| Compound | Symmetry | Case | Method | Remark | Magnetic moment [μB/atom] | measured |
|---|---|---|---|---|---|---|
| Ni1 O6 Sr2 U1 | No. 225 | - | TM | - | 0.2 | - |
| TaMoCo5Pt | P1 | - | GGA-PBEsol | - | 0.2 | - |
| Co2 Ga1 Ni1 | No. 123 | - | rVV10+SOC | - | 0.7 | - |
| Al3 U1 (111) | No. 221 | 9.7 Å thick layer | GGA-PBEsol | not the ground state; doubtful | 0.1 | - |
| Hf1 Se3 Te1 V1 | No. 8 | - | r²SCAN+D3(BJ) | - | 0.2 | - |
| Mn8FeNi3As4 | P-43m | - | GGA-PBEsol | - | 1.0 | - |
| Al3 Co2 Rh1 | No. 123 | - | BEEF-vdW | - | 0.0 | - |
| O4 Rh1 Sr1 | No. 15 | - | r²SCAN | - | 0.5 | - |
| Ga5 Mn2 Ti1 (100) | No. 139 | 5.7 Å thick layer | r²SCAN | doubtful: the cells may be in different spin or electronic states, so their differences needn't come from the stated change | 0.9 | - |
| Fe1 Ru1 Si1 (100) | No. 63 | 5.7 Å thick layer | r²SCAN | - | 1.0 | - |
| PrMn2Ge2 | I4/mmm | - | HSE06 | - | 2.0 | saturation moment per atom = 0.78 μB (ThCr2Si2 type, powder, 4.2 K, at 20 kOe, Faraday method) |
| Np1 S2 (001) | No. 129 | 22.4 Å thick layer | HISS | - | 1.3 | - |
| Al4 Ni3 Ti1 | No. 139 | - | r²SCAN+rVV10 | - | 0.2 | - |
| Co1 Ni1 (001) | No. 12 | 15.1 Å thick layer | r²SCAN | - | 1.3 | - |
| Pt1 U1 | No. 63 | - | BEEF-vdW | doubtful: this method may have relaxed the cell to another structure than the given one | 0.6 | saturation moment per atom = 0.1 μB (CrB type, approximate, magnetization) |
| Ir2 Ni1 Pt2 | No. 12 | - | GGA-PBEsol | - | 0.1 | - |
| U2PtC2 | I4/mmm | - | GGA-PBEsol | - | 0.5 | - |
| ordered Mo0.5W2.5FeS4 | No. 1 | - | GGA-PBEsol | - | 0.4 | - |
| Al2 Cr1 Mn2 Mo2 W1 | No. 115 | - | LDA | - | 0.2 | - |
| VCdI4 | C2/m | - | HSE06+D3 | - | 0.5 | - |
| Co2 Fe1 Si1 | No. 221 | - | PBEsol+SOC | - | 1.2 | Co2 Fe1 Si1 (L2_1, Fm-3m): saturation moment per atom = 1.477 μB (10.2 K) |
| Co3PtCu8Al2 | Pm | - | GGA-PBEsol | - | 0.3 | - |
| B2 Fe3 Zr1 | No. 191 | - | GGA-PBEsol | - | 0.4 | - |
| Co1 Fe2 Pd3 (101) | No. 123 | 10.3 Å thick layer | HSE06 | - | 1.7 | - |